First-principles data

Crystal, Space group, Case, Method, Result, measured
A15 Mo3Pt, Pm-3n, "neutral Mo vacancy, 32-atom cell", PBEsol, mean outward shift of the defect site's first shell of neighbours -0.049 Å; largest shift of a host atom 0.121 Å, -
Cd2 Se1 Te1, R3m, "antimony substitutional on tellurium (SbTe), substitution level 1/7", PBEsol, lattice constant a 4.409 Å; lattice constant c 21.92 Å; mean distance from the doped site to its 4 nearest neighbours 2.716 Å; change in volume per atom -0.356 %, -
C1 Ga2 O1, P3m1, -, r2SCAN, density of states within about 0.2 eV of the Fermi level 0.111 states/eV per atom, -
Se1 Te1 Zn2(112̄0), R3m, 8.4 Å thick film, LDA, calculated band gap 1.77 eV, "bulk ZnSe0.5Te0.5 (alloy, F-43m): band gap 2.12 eV"
beta-NaFeO2-type magnesium silicon nitride(010), -, 16.2 Å thick film, PBE, ionization potential 5.48 eV, -
Ni2AuIn2, P3m1, "(11-20) surface, 6.4 Å film", PBE, work function 4.25 eV, -
NiP, Pbca, "(010) surface, 10.3 Å film", PBEsol, surface energy 1.09 J/m2, -
Nb1 Ti1(100), Cmmm, 9.7 Å thick film, PBEsol, calculated band gap 0.00 eV, -